DFT results

cubic InSb(110)/cubic PbTe(110) heterostructure, coincidence cell 2 by r²SCAN+rVV10 with HSE06 band edges → valence band offset ΔEv (positive if lower in PbTe) 0.396 eV, conduction band offset ΔEc (positive if lower in PbTe) 0.228 eV
t-HfO₂(100)/TiO₂(110) (P4₂/mnm) heterostructure by r²SCAN+rVV10 with HSE06 band edges → valence band offset ΔEv (positive if lower in TiO₂) -0.460 eV, conduction band offset ΔEc (positive if lower in TiO₂) 2.47 eV
cubic SrS(100)/cubic SrSe(100) heterostructure by r²SCAN+rVV10 with HSE06 band edges → valence band offset ΔEv (positive if lower in SrSe) -0.781 eV, conduction band offset ΔEc (positive if lower in SrSe) -0.304 eV
rhombohedral NdAlO₃(101̄4)/cubic LaAlO₃(110) heterostructure by r²SCAN+rVV10 with HSE06 band edges (remark: 4f levels left out) → valence band offset ΔEv (positive if lower in LaAlO₃) 0.00946 eV, conduction band offset ΔEc (positive if lower in LaAlO₃) 0.817 eV